Calculated properties

Calculations on ScMn6Ge6 in P6/mmm (transition: Néel) with r2SCAN meta-GGA yield an energy cost of spin disorder of 151 meV per spin, a retention of local moment size upon spin disordering of 108 % and a change in pressure from ordered to disordered local moments of 3.6 GPa.
Calculations on MgAgAs-type TiPtGe with evGW0 from r2SCAN yield a lowest direct quasiparticle bandgap at the evGW₀ level of 2.15 eV.